DFT results

When an O atom (bonded to 2 Ga and 1 Zn at 1.83 to 1.97 Å) in non-crystalline InGaZnO4 formed by cooling at 3 kelvin per picosecond (no defects, quench #8) is calculated with HSE06 on r2SCAN geometries (remark: such values missed their lab check; a learned potential made the glass), the quadrupole coupling C_Q of ¹⁷O is 4.63 MHz.
When gaseous Si(allyl)Cl3 (name: (allyl)trichlorosilane) is calculated with ωB97M-V//ωB97X-D3(BJ), the C 2p share of the orbital emptied by vertical ionization is 85 %, the Cl 3p share of the orbital emptied by vertical ionization is 6 % and the root-mean-square radius of the orbital emptied by vertical ionization is 1.8 Å.
We ran r2SCAN meta-GGA on carbon replacing arsenic at the gallium core of the Lomer edge dislocation in GaAs (gallium arsenide) in F-43m, no. 216 (Burgers vector 1/2⟨110⟩, line along ⟨110⟩, glide plane (001), core structure: 5/7 ring, one defect per 16.0 Å of line) (remark: the crystal between the cell's cores is strongly sheared) and found that its distance from C to its nearest atom (at the core, charge -1) is 1.98 Å, its Löwdin charge of C (at the core, charge -1) is -0.78 e, its distance of its best site from the core's centre (charge -1) is 5.8 Å and its excess Voronoi volume of its best site in the clean core (charge -1) is -7.2 %.
When a metal with a share of the trapped electrons at interstitial H (charge -1; with two electrons trapped on metals) in amorphous oxide with a metal composition of In:Ga:Zn = 3:2:1 is calculated with r2SCAN meta-GGA (remark: such values missed their lab check, which had only other elements; a learned potential made the glass; some sites may ionize in a larger cell; most sites include a lasting rearrangement of the glass; most sites are probably less stable than at charge +1), the size of the quadrupole coupling C_Q of ¹¹⁵In (mean over 15 sites where that is In) is 251 MHz, the size of the quadrupole coupling C_Q of ¹¹⁵In (lowest of 15 sites where that is In) is 165 MHz, the size of the quadrupole coupling C_Q of ¹¹⁵In (highest of 15 sites where that is In) is 379 MHz, the scatter (1σ) of the size of the quadrupole coupling C_Q of ¹¹⁵In (over 15 sites where that is In) is 60 MHz, the size of the quadrupole coupling C_Q of ¹¹⁵In (mean over the 8 sites where it's bonded to 4 O) is 270 MHz and the size of the quadrupole coupling C_Q of ¹¹⁵In (mean over the 4 sites where it's bonded to 5 O) is 225 MHz.
When Mo(CO)6 adsorbed on a full inhibitor layer of acetic acid (bound by AcOH + NH2* → C2H3O2* + NH3; 4.3 per nm²), less one molecule per cell, on amorphous Si3N4 with 4.3 NH2 and 4.3 NH per nm² (1.16 nm² cell) is calculated with transition-state theory on r2SCAN+rVV10 (remark: not checked against measurements; one patch of a glass that a learned potential made; the slab has a lower form; with estimated vibrations), the Arrhenius activation energy of molecular desorption (250 °C) is 0.52 eV, the log10 of the prefactor of molecular desorption in s⁻¹ (250 °C) is 16.4, the log10 of the rate constant of molecular desorption in s⁻¹ (150 °C) is 10.3, the log10 of the rate constant of molecular desorption in s⁻¹ (250 °C) is 11.5 and the log10 of the rate constant of molecular desorption in s⁻¹ (350 °C) is 12.2.
When chlorine interstitial defect in amorphous In-Ga-Zn oxide of metal composition In:Ga:Zn = 2:3:1 (position occupied in the -1 charge state by chloride, with In–Cl bond distances of 2.56 and 2.74 Å, εF at the CBM, Cl chemical potential taken from ½Cl2) is calculated with DD-PBE0 (remark: a learned potential made the glass; not checked against measurements; one site in one model; includes a lasting rearrangement of the glass), the formation energy (charge -1) is -0.99 eV.
We ran DD-r2SCAN on fluorine substituting for oxygen in alpha-quartz silica (total magnetic moment 0 μB for q = +1 and 1 μB for q = 0) (remark: one charge is never the lowest (negative U); one vibration describes it poorly; from an extrapolated curve; such values missed their lab check) and found that its Huang Rhys factor (charge 0, from the geometry of charge +1) is 92.
When interstitial C in α-Al2O3 in R-3c (charge +3, spin 1/2, about C1 symmetry, nucleus: Al with 6 O at 1.75 to 2.17 Å, 2.43 Å from the atom with the most spin) is calculated with DD-PBE0 on HSE06 geometries (remark: a lower, rearranged state exists; the isotropic part lacks core polarization), the isotropic ²⁷Al hyperfine coupling a is 15.2 MHz and the axial ²⁷Al hyperfine coupling b (A∥ = a + 2b) is 1.36 MHz.
We ran r2SCAN-D4//ωB97X-D3(BJ) on the reactant complex of the gas-phase oxidative addition Ru(CH3)Cp(CO) + SiH2Cl2 → Ru(SiH2Cl)(CH3)CpCl(CO) (singlet state) (remark: not checked against measurements) and found that its enthalpy at 298 K relative to the separated reactants is -185.5 kJ/mol.
When a surface Ti atom (bonded to 7 Si, and to N and Ta of the adsorbate; 0.1 Å above the adsorbate-free surface's top heavy atom) beside reacted Ta(NtBu)(NEt2)3 (split into C12H29N3Ta (on Si and Ti) and C4H10N (on Si and Ti)) on bare C54-TiSi2(001) (coverage 0.64 per nm²) is calculated with r2SCAN on r2SCAN+rVV10 geometries (remark: the thin slab distorts; the surface is metastable, as it has a lower form; other products may be lower), the Bader charge of Ti (ground state) is 1.29 e and the Bader charge of Ti (with the core hole, counting its charge) is 0.88 e.
When Pt(MeCp)Me3 adsorbed on TiN(111), with a full layer of NH in the places of the next N (coverage 1.08 per nm², intact) is calculated with r2SCAN+rVV10 (remark: not checked against measurements; an idealized termination), the adsorption energy (negative if bound) is -0.73 eV.
We ran r2SCAN+rVV10 on the reaction C2H5S* → C2H5* + S* at a full inhibitor layer of diethyl sulfide (bound by Et2S → C2H5S* + C2H5*; 2.7 per nm²) on bare W(110) slab (1.48 nm² surface unit cell) and found that its S-C distance at the transition state (a bond that the reaction breaks) is 2.21 Å, its lower bound on the transition state's imaginary frequency is 356 cm-1 and its zero-point correction to the activation barrier is -0.08 eV.
When MoH* → Mo* + H* on Si-terminated Mo3Si(110) is calculated with rev-vdW-DF2 (remark: this method puts whole depositions too far uphill), the reaction energy (each species adsorbed separately) is 0.31 eV.
We ran rev-vdW-DF2//r2SCAN+rVV10 on CH4 on fluorinated rutile SnO2(110) (4.7 terminal F and 4.7 bridging F per nm²) (not dissociated, surface concentration 0.78E14 cm-2) (remark: not checked against measurements; depends on the slab's thickness) and found that its adsorption energy (negative if bound) is -0.13 eV.
When the etch step ClF3(g) → ClF2 (near the surface, with no covalent bond to it) + F (on 1 C), where the ClF2 is held as an anion (ClF3 breaking its Cl-F bond) on free sheet of graphene (surface unit cell of 1.30 nm²) is calculated with transition-state theory on RPBE//r2SCAN+rVV10 (remark: not checked against measurements), the log10 of the rate of crossing the barrier in s⁻¹ (from the gas at 1 Torr, per free site, 25 °C) is -2.5, the log10 of the rate of crossing the barrier in s⁻¹ (from the gas at 1 Torr, per free site, 250 °C) is -0.1, the log10 of the rate of crossing the barrier in s⁻¹ (from the gas at 1 Torr, per free site, 600 °C) is 1.4 and the log10 of the rate constant of crossing the barrier in s⁻¹ (from the start of the path, 25 °C) is 7.1.
When self-trapped holes (a peroxide at charge +2) in amorphous In-Zn oxide (In:Zn = 1:2) (on atoms within a few Å of an O site at the top of the valence band, originally bonded to Zn at 1.89 Å, Zn at 2.00 Å, In at 2.17 Å, In at 2.51 Å) is calculated with DD-PBE0 (remark: a learned potential made the glass; not checked against measurements, and a related check on crystals missed; one site in one model; includes a lasting rearrangement of the glass), the transition level below conduction band (+2/0) is 1.70 eV and the transition level above valence band (+2/0) is 0.99 eV.